{"formula": "monoclinic hafnium oxide", "sg": "P2_1/c, monoclinic", "case": "H_i–Al_Hf center, charge +1, spin 1/2, about C1 symmetry, nucleus: O with 3 Hf at 2.13 to 2.20 Å, with the most spin", "xc": "r2SCAN on HSE06 geometries", "remark": "a lower, rearranged state exists", "¹⁷O NQCC [MHz]": -10.4, "∫(ρ↑ − ρ↓) dV over the atom's Voronoi cell [electrons]": 0.660}